Calculated properties

- Sc4CuZnGa2 (space group R-3m, no. 166): PET-OMat-S (machine-learned potential) formation energy -0.49 eV/atom